formula	symmetry	case	functional	remark	substitution energy [eV]
SnSi2CGe2	P3m1	Bi substituting for Ge (3-fold site), under -2% of biaxial strain in the (0001) plane (on the ordered crystal's own axes), 1 in 8	MACE-MPA-0 (machine-learned potential)	-	1.10
monoclinic Al2C3Zr5	#12	Ti_Zr defect (site 3 of 3), site fraction 1/15	PBEsol	-	0.16
CaCu2SnSe4	I-4	Zn substituting for Cu (site 1 of 2), 1 in 8	PW91	doubtful: it includes the strain energy of another functional's geometry	-0.60
hexagonal ordered In0.5Ga0.5Te	#187	Pb_Ga defect, site fraction 1/8	MACE-MPA-0+D3(BJ) (machine-learned potential)	-	0.78